We ran r2SCAN on HSE06 geometries on P on O's site in InGaZnO4 (P2/m) (Ga and Zn ordered in rows, charge +2, spin 1/2, on the O site with 2 Ga and 2 Zn at a mean 2.03 Å, about C1 symmetry, nucleus: O with 1 Ga at 1.96 Å and 3 In at 2.18 to 2.33 Å, 2.77 Å from the atom with the most spin) (remark: this charge is never the stable one; in a test radical the isotropic part was over 25% off the all-electron value) and found that its isotropic ¹⁷O hyperfine coupling a is -11.2 MHz and its axial ¹⁷O hyperfine coupling b (A∥ = a + 2b) is -6.95 MHz.
When rhombohedral nickel subsulphide (r2SCAN-optimized geometry) is calculated with HSE06, the product ρλ of resistivity and mean free path (constant mean free path, along a) is 15.4 ×10⁻¹⁶ Ω m², the product ρλ of resistivity and mean free path (constant mean free path, along c) is 16.4 ×10⁻¹⁶ Ω m² and the product ρλ of resistivity and mean free path (constant mean free path, from the conductivity's mean over directions) is 15.7 ×10⁻¹⁶ Ω m².
We ran PBE0-D3(BJ)//ωB97X-D3(BJ) on gaseous Zr(NH2)(NMe2)2⁻ (singlet, anion of: amidobis(dimethylamido)zirconium) and found that its electronic energy of the triplet relative to the singlet is 0.40 eV.
We ran r2SCAN on tetragonal RbAg5Se3 (P4/nbm, no. 125) (r2SCAN-optimized geometry) (remark: its Fermi surface is small, so slight doping could change this greatly) and found that its mean Fermi velocity is 3.24 ×10⁵ m/s.
When a C atom (in C3H3N2; bonded to H, C and N; one of 2 alike) of reacted imidazole (split into C3H3N2 (on Mo) and H (on Mo)) on Mo(110), with half a layer of O in threefold hollows (2×1) (coverage 0.89 per nm²) is calculated with PBEsol ΔSCF on r2SCAN+rVV10 geometries (remark: not checked against measurements; other products may be lower), the core-level C 1s binding-energy shift (relative to C bonded to H, C and N in gaseous imidazole, 1.37 and 1.37 Å from its heavy neighbours, after adding the adsorbate-free surface's work function) is -0.58 eV.
When HCl-mediated Al–O bond scission in the Al2O3 model cluster Al(OH)F(H2O)-OAl(OH)2(H2O) in water (microsolvated by 3 additional H2O, c(preassociated etchant) = 1 mol/L, entering ligand first adds to the metal center) is calculated with PBE0-D3(BJ)/SMD//B3LYP-D4 (remark: this method missed its lab check; includes the metal's uptake of water; the metal may hold too few waters; forms with a further bridge, which can be much lower, were left out), the Gibbs energy of the reactant complex relative to the separated reactants (25 °C) is -58.3 kJ/mol, the Gibbs energy of the first transition state relative to the separated reactants (Al-Cl forms, 25 °C) is -17.9 kJ/mol, the Gibbs energy of the intermediate relative to the separated reactants (with the bond whole and a new group other than water on the metal, 25 °C) is -46.9 kJ/mol, the Gibbs energy of the second transition state relative to the separated reactants (Al-O breaks, 25 °C) is 11.6 kJ/mol and the Gibbs energy of the product complex relative to the separated reactants (25 °C) is -27.6 kJ/mol.
We ran r2SCAN+rVV10 on the reaction Si-H* + MoOCl4 → Si-Cl* + MoHOCl3 on 4H-SiC(0001), with one H on each top Si atom (0.98 nm² cell) (remark: this method missed its lab check on barriers; an electron probably moves on adsorption; on the hexagonally stacked one of this polytype's two terraces) and found that its activation barrier (from the adsorbed state) is 1.89 eV.
We ran HSE06-D3//r2SCAN+rVV10 on BF3 on the chlorinated (-111) surface of monoclinic HfO2, carrying 2.3 terminal and 6.9 bridging Cl per nm² (undissociated, 0.76 molecules/nm²) (remark: not checked against measurements) and found that its adsorption energy (negative if bound) is -0.28 eV.